Simulation summary

DFT (LDA) predicts that the (100) surface of SrAu2Zn2 (P4/nmm) (4.5 Å film) (remark: doubtful: it includes the strain energy of another functional's geometry) has a surface energy per unit area of 1.2 J m-2. optB88-vdW predicts that the (100) surface of tetragonal BaZn2AsSb (P4/nmm) (film 9.7 angstroms in thickness) (remark: doubtful: it includes the strain energy of another functional's geometry) has a surface energy per unit area of 0.6 J m-2. DFT (r2SCAN) predicts that the (001) surface of monoclinic Mo2PtPd6 (C2/m) (film 11.6 angstroms in thickness) has a surface energy per unit area of 2.4 J m-2. hybrid DFT (HSE06) gives the (100) surface of VPt3 (P21/m) (9.4 Å film) (remark: doubtful: it includes the strain energy of another functional's geometry) a surface energy per unit area of 2.0 J m-2. MS-B86bl gives the (010) surface of orthorhombic TiTa2Mo (Immm) (film 6.9 angstroms in thickness) (remark: doubtful: it includes the strain energy of another functional's geometry) a surface energy per unit area of 2.4 J m-2. HISS+SOC predicts that the (110) surface of monoclinic Nb5V (C2/m) (film 12.2 angstroms in thickness) (remark: doubtful: it includes the strain energy of another functional's geometry) has a surface energy per unit area of 2.5 J m-2. DFT (r2SCAN) predicts that the (0001) surface of rhombohedral Ta2W5 (R-3m) (film 19.3 angstroms in thickness) has a surface energy per unit area of 3.7 J m-2. rev-vdW-DF2 predicts that the (100) surface of orthorhombic Sc2S2Se (Immm) (film 7.4 angstroms in thickness) (remark: doubtful: it includes the strain energy of another functional's geometry) has a surface energy per unit area of 1.0 J m-2. DFT (r2SCAN) predicts that the (010) surface of Ca2AlGeAs (P21/m) (8.5 Å film) has a surface energy per unit area of 0.9 J m-2. DFT-PBEsol gives the (11-20) surface of LiTbSe2 (R-3m) (6.0 Å film) a surface energy per unit area of 0.9 J m-2. HSE12s predicts that the (100) surface of tetragonal ordered CdS0.2Te0.8 (I-4m2) (film 6.8 angstroms in thickness) (remark: doubtful: it includes the strain energy of another functional's geometry) has a surface energy per unit area of 0.3 J m-2. vdW-DF3-opt2 gives the (010) surface of HfSnGe2O8 (Cmmm) (9.9 Å film) (remark: doubtful: it includes the strain energy of another functional's geometry) a surface energy per unit area of 1.5 J m-2. r2SCAN+D3(BJ)-ATM gives the (100) surface of ZnIn2GeN4 (I-42m) (7.1 Å film) (remark: doubtful: it includes the strain energy of another functional's geometry) a surface energy per unit area of 2.7 J m-2. DFT (r2SCAN) predicts that the (11-20) surface of hexagonal Ti2PdN (P63/mmc) (film 4.4 angstroms in thickness) has a surface energy per unit area of 2.2 J m-2. DFT (LDA) predicts that the (10-11) surface of trigonal MgBe2P2 (P-3m1) (film 14.0 angstroms in thickness) (remark: doubtful: it includes the strain energy of another functional's geometry) has a surface energy per unit area of 0.9 J m-2. rMS-RPBEl predicts that the (110) surface of tetragonal Y3ScIn4 (P4/mmm) (film 12.9 angstroms in thickness) (remark: doubtful: it includes the strain energy of another functional's geometry) has a surface energy per unit area of 0.9 J m-2. WC gives the (010) surface of orthorhombic CoPt3Ni2 (Cmmm) (film 17.0 angstroms in thickness) (remark: doubtful: it includes the strain energy of another functional's geometry) a surface energy per unit area of 2.7 J m-2. r2SCAN+SOC predicts that the (110) surface of cubic CaLaPdAu (F-43m) (film 5.1 angstroms in thickness) has a surface energy per unit area of 0.7 J m-2. hybrid DFT (HSE06) gives the (100) surface of tetragonal YPtZnAl2 (I4mm) (film 6.1 angstroms in thickness) (remark: doubtful: it includes the strain energy of another functional's geometry) a surface energy per unit area of 1.5 J m-2. DFT-PBEsol predicts that the (100) surface of orthorhombic SrPtAuAl5 (Imm2) (film 8.2 angstroms in thickness) has a surface energy per unit area of 1.3 J m-2. hybrid DFT (HSE06) predicts that the (100) surface of Ti5ZnGa2 (I4/mmm) (7.9 Å film) (remark: doubtful: it includes the strain energy of another functional's geometry) has a surface energy per unit area of 1.8 J m-2. vdW-DF2 predicts that the (001) surface of NaInSi2O6 clinopyroxene (film 5.1 angstroms in thickness) (remark: doubtful: it includes the strain energy of another functional's geometry) has a surface energy per unit area of 1.4 J m-2. DFT (r2SCAN) predicts that the (100) surface of tetragonal In4SnTe5 (I4/mmm) (film 8.8 angstroms in thickness) has a surface energy per unit area of 0.3 J m-2. r2SCAN+SOC gives the (11-20) surface of rhombohedral ordered Mg0.4Zn0.6Se0.8Te0.2 (R3m) (film 4.1 angstroms in thickness) (remark: doubtful: it includes the strain energy of another functional's geometry) a surface energy per unit area of 0.3 J m-2.